Computed values

| compound | system | method | remark | net s spin on the atom (in its PAW sphere) [electrons] | net p spin on the atom (in its PAW sphere) [electrons] | net d spin on the atom (in its PAW sphere) [electrons] |
|---|---|---|---|---|---|---|
| a-InGaZnO4 cooled at a rate of 3 × 10¹² K/s | Ga atom (neighbours O at 1.80, 1.82, 1.84 and 1.93 Å; nearest metal In at 2.98 Å; 2.61 Å from the defect) at interstitial H (charge 0; as H on metal; nearest metals Zn at 1.8 Å, Ga at 2.1 Å, Ga at 2.4 Å, Ga at 2.6 Å and Ga at 3.3 Å) | LAK on r2SCAN geometries | a learned potential made the glass; the structure isn't a minimum in HSE06; this form is never the stable one in HSE06 | -0.001 | -0.003 | 0.000 |